WVC2 [Amm2] by hybrid DFT (HSE06) => electronic DOS in a window of about ±0.2 eV centered on the Fermi energy 0.560 states/eV per atom
MgPd3Ag2 [P-3m1] by DFT (r2SCAN) => electronic DOS in a window of about ±0.2 eV centered on the Fermi energy 0.194 states/eV per atom
Si3C [P-3m1] by DFT (LDA) => electronic DOS in a window of about ±0.2 eV centered on the Fermi energy 0.207 states/eV per atom
In2Ga2NSb3 [P3m1], applied [11-20]–[0001] shear of +3.6% by DFT (LDA) => electronic DOS in a window of about ±0.2 eV centered on the Fermi energy 0.189 states/eV per atom, E_strain 2.354 meV/atom, shearing stress (τ) 0.814 GPa
Co3InN [Pm-3m] by mTASK => electronic DOS in a window of about ±0.2 eV centered on the Fermi energy 0.307 states/eV per atom, near-E_F spin polarization -48.66 %, largest local spin magnetic moment μ_spin 1.123 μ_B
LuYInGa [P4mm] by DFT-PBEsol (remark: doubtful) => electronic DOS in a window of about ±0.2 eV centered on the Fermi energy 0.591 states/eV per atom, mean Fermi speed 4.278 10⁵ m/s
Mo4Al3Pt [Cmm2] by DFT-PBEsol => electronic DOS in a window of about ±0.2 eV centered on the Fermi energy 0.679 states/eV per atom
NbNi2 [Cmcm] by hybrid DFT (HSE06) (remark: doubtful) => electronic DOS in a window of about ±0.2 eV centered on the Fermi energy 0.347 states/eV per atom, VRH shear modulus G 82.41 GPa, isotropic Young's modulus in the Voigt–Reuss–Hill (VRH) scheme 219.9 GPa, ν_VRH 0.334, longitudinal sound speed in the polycrystalline material 6.048 km/s, speed of sound (shear waves, polycrystal) 3.019 km/s
HfZrSn2As2 [P4mm] by DFT (r2SCAN) => electronic DOS in a window of about ±0.2 eV centered on the Fermi energy 0.413 states/eV per atom, orientationally averaged unscreened plasma frequency 5.114 eV, Drude ħω_p (ab-plane component) 5.671 eV, unscreened plasma frequency along c 3.757 eV, ρ × λ (directional average) 14.83 10⁻¹⁶ Ω m², (ρλ)_ab 12.63 10⁻¹⁶ Ω m²
ScHfCu4 [P4/mmm] by r²SCAN+SOC => electronic DOS in a window of about ±0.2 eV centered on the Fermi energy 0.382 states/eV per atom
NiCu2Sn [Amm2] by SOGGA => electronic DOS in a window of about ±0.2 eV centered on the Fermi energy 0.430 states/eV per atom
PtLi3 [Pmmm] by hybrid DFT (HSE06) => electronic DOS in a window of about ±0.2 eV centered on the Fermi energy 0.255 states/eV per atom, mean Fermi speed 8.110 10⁵ m/s
CoCu5 [Cmmm], on the lattice of PdCu5 by DFT-PBEsol => electronic DOS in a window of about ±0.2 eV centered on the Fermi energy 0.861 states/eV per atom, near-E_F spin polarization -65.33 %, largest local spin magnetic moment μ_spin 1.423 μ_B
Mg2Sn3 [R-3m] by DFT-PBEsol (remark: doubtful) => electronic DOS in a window of about ±0.2 eV centered on the Fermi energy 0.491 states/eV per atom
TaPt2SSe5 [P3m1], (0001) biaxial strain, ε = -0.8% by rVV10 => electronic DOS in a window of about ±0.2 eV centered on the Fermi energy 0.291 states/eV per atom, E_strain 1.190 meV/atom, mean in-plane stress (negative in compression) -1.161 GPa
MgScPt [Cmcm], (001) biaxial strain, ε = -3% by MN12-SX => electronic DOS in a window of about ±0.2 eV centered on the Fermi energy 0.468 states/eV per atom
1T-niobium(IV) telluride, at p = 0.5 GPa by BEEF-vdW => electronic DOS in a window of about ±0.2 eV centered on the Fermi energy 0.707 states/eV per atom, mean Fermi speed 4.138 10⁵ m/s
MnAl [Pm-3m], +1.6% biaxial strain in the (110) plane by DFT (LDA) => electronic DOS in a window of about ±0.2 eV centered on the Fermi energy 1.080 states/eV per atom, mean Fermi speed 2.634 10⁵ m/s, near-E_F spin polarization -82.26 %, largest local spin magnetic moment μ_spin 1.777 μ_B, E_strain 5.868 meV/atom, mean in-plane stress (negative in compression) 4.696 GPa; vs observed: unstrained MnAl (τ, P4/mmm): ordered moment = 1.94 μB (for Mn)
MoGaAs [P4/nmm], on the lattice of TaGaAs by mBEEF => electronic DOS in a window of about ±0.2 eV centered on the Fermi energy 0.125 states/eV per atom
Cu2NiSiS4 [I-42m] by rMS-RPBEl (remark: not the ground state) => electronic DOS in a window of about ±0.2 eV centered on the Fermi energy 0.541 states/eV per atom, near-E_F spin polarization -32.90 %, largest local spin magnetic moment μ_spin 1.093 μ_B
Y2In2S [R-3m] by WC => electronic DOS in a window of about ±0.2 eV centered on the Fermi energy 0.633 states/eV per atom
PdAgNiSn2 [P3m1] by optB86b-vdW => electronic DOS in a window of about ±0.2 eV centered on the Fermi energy 0.353 states/eV per atom
W4C3 [R3m] by DFT (LDA) => electronic DOS in a window of about ±0.2 eV centered on the Fermi energy 0.471 states/eV per atom
RhGeO4 [Cmmm], under uniaxial strain of +2% in the [010] direction by TPSS => electronic DOS in a window of about ±0.2 eV centered on the Fermi energy 0.504 states/eV per atom
Sn3Si7 [I-4m2], at p = 1.5 GPa by MS0 => electronic DOS in a window of about ±0.2 eV centered on the Fermi energy 0.089 states/eV per atom
Zr3InB [Pm-3m] by r²SCAN+SOC => electronic DOS in a window of about ±0.2 eV centered on the Fermi energy 0.537 states/eV per atom
VNbC2 [I41/amd], on the lattice of TaNbC2 by DFT (LDA) => electronic DOS in a window of about ±0.2 eV centered on the Fermi energy 0.608 states/eV per atom
Ca4AuGa [P4/mmm], same cell size and shape as Sr4AuGa by r²SCAN+SOC => electronic DOS in a window of about ±0.2 eV centered on the Fermi energy 0.728 states/eV per atom
A15 Mo3Pt by hybrid DFT (HSE06) => electronic DOS in a window of about ±0.2 eV centered on the Fermi energy 0.667 states/eV per atom
C16 Zr2Ni [I4/mcm], +2.25% uniaxial strain along [110] by hybrid DFT (HSE06) => electronic DOS in a window of about ±0.2 eV centered on the Fermi energy 0.663 states/eV per atom, E_strain 0.699 meV/atom, uniaxial stress (+ tensile, − compressive) 0.365 GPa
Nb6GePt [Pm-3] by SG4 (remark: doubtful: the average over energy may be far from the value at the Fermi level itself, and can even change the other way) => electronic DOS in a window of about ±0.2 eV centered on the Fermi energy 1.491 states/eV per atom
BaLaNi2Sb2 [P-3m1] by DFT (r2SCAN) => electronic DOS in a window of about ±0.2 eV centered on the Fermi energy 0.554 states/eV per atom